Ti3CoIr2GaAl2 [Amm2] | DFT (r2SCAN) (remark: metallic, and in good metals electrons carry most of the heat) | bulk over shear modulus: 2.12 | longitudinal sound speed: 5.80 km/s | transverse sound speed: 3.12 km/s | mean sound speed: 3.49 km/s | Debye temperature: 425 K | minimum lattice thermal conductivity: 1.1 W/(m K)
Li2Eu5O8 [C2/m] | DFT (r2SCAN) | resistivity times mean free path along worst axis: 175 ×10⁻¹⁶ Ω m² | spin polarisation of current: 100 %
calcite-type VBO3 [R-3c] | r2SCAN+U | mean Bader charge (V): 2.02 e | mean Bader charge (B): 2.42 e | mean Bader charge (O): -1.48 e
Ba8As5Cl [I-4] | r2SCAN + SOC | valence split off energy: 0.23 eV | valence spin splitting: 43 meV | valence spin splitting coefficient α: 0.29 eV Å | conduction spin splitting: 0.00 meV